Q: What does rVV10 give for TaNbCS<sub>2</sub> (C2/m)?
A: The density of states within about 0.2 eV of the Fermi level is 0.294 states/eV per atom, the shear modulus (Hill average) is 43.66 GPa, the Young's modulus (Hill average) is 109.4 GPa and the Poisson's ratio (Hill average) is 0.253.